1. [Sb(SO4)(OH)(H2O)2] species in an aqueous medium, seesaw, singlet, ligand bound by 1 sulfuryl O; ligand, in any protonation state: sulfate: ωB97M-V/SMD//B3LYP-D4 with no outer waters Wiberg bond order from Sb to the ligand's sulfuryl O 0.50, Sb-OH bond order (Wiberg) 0.80, smallest WBI between Sb and a coordinated water molecule 0.26, highest WBI among the Sb–H2O bonds 0.43